Simulation summary

KSeH (space group No. 11)
functional: HSE06
theoretical energy gap: 3.8 eV

Fr₂Mn₃S₄ (space group No. 72)
functional: HSE06
theoretical energy gap: 3.5 eV

PbCd(CO₃)₂ (space group No. 148)
functional: r²SCAN
theoretical energy gap: 3.9 eV

K₂B₆H₆ (space group No. 225)
functional: HSE06
theoretical energy gap: 6.0 eV

Mg₂FeV₃O₁₁ (space group No. 2)
functional: HSE06
theoretical energy gap: 3.5 eV

C26H36Cd2N2Se6 (space group P-1)
functional: r2SCAN+rVV10
theoretical energy gap: 2.8 eV

Ca₂MgAu₃Al₄ (space group No. 115)
functional: r²SCAN
theoretical energy gap: 0.0 eV

Mg₆Ge₂Si (space group No. 71)
functional: GW (G0W0 from r2SCAN)
theoretical energy gap: 0.8 eV

Co₃IrTe₈ (space group No. 12)
functional: HSE06
theoretical energy gap: 0.0 eV

MnRuIr₂ (space group No. 123)
functional: r²SCAN
theoretical energy gap: 0.0 eV

C13H9Cl2NO3S (space group P-1)
functional: r2SCAN+rVV10
theoretical energy gap: 3.7 eV

RbEuCl₃ (space group No. 62)
functional: r2SCAN+rVV10
theoretical energy gap: 1.3 eV